| Compound | Symmetry | Theory | Result |
|---|---|---|---|
| LaMoN3 (lanthanum molybdenum nitride) | R3c, no. 161 | DFT (r2SCAN) | valence-band separation Ev1 − Ev2 0.58 eV |
| SrZn5Ga7 | Imm2 | DFT (r2SCAN) | n(Zn 3d) per atom summed over filled states 10; EF-referenced center of mass of the occupied Zn 3d partial DOS -8.01 eV; n(Ga 4s) per atom summed over filled states 1.4; EF-referenced center of mass of the occupied Ga 4s partial DOS -6.03 eV; n(Ga 4p) per atom summed over filled states 2.5; EF-referenced center of mass of the occupied Ga 4p partial DOS -4.01 eV |